Task: estimate the r2SCAN+rVV10 result for ZnAuTi2Sb3 (P42/mmc) (remark: the magnetic order is undecided).
Answer: net magnetic moment 0.01 μB per atom

Task: estimate the HSE result for GaCsO2 (I-42d).
Answer: calculated least direct gap 5.05 eV and calculated band gap with spin-orbit coupling 5.03 eV

Q: What does r²SCAN give for Ru2SmB2(101) surface (Fddd)?
A: The surface energy is 2.00 J/m².

Task: estimate the HSE result for VTiLiO4 (Cmcm).
Answer: calculated band gap 2.61 eV